Computed values

Ru(0001) slab with an ordered (2×2) overlayer of O adatoms in threefold hcp positions (¼ monolayer), Nb atom (bonded to 5 Cl, and to O of the surface) of intact adsorbed NbCl5, coverage 0.99 per nm²; RPBE ΔSCF on r2SCAN+rVV10 geometries (remark: not checked against measurements; less sure for a transition metal in a compound); core-level Nb 3d5/2 binding-energy shift (relative to Nb bonded to 5 Cl in gaseous NbCl5, after adding the adsorbate-free surface's work function): -4.40 eV